crystal  symmetry  case  functional  remark  energy relative to the Pmm2 order with 46% unlike pairs [meV/atom]
YScIn$_2$N$_4$  Pmmm  Pmm2-ordered, unlike-pair fraction 62%  LDA  doubtful: it includes the strain energy of another functional's geometry  30.84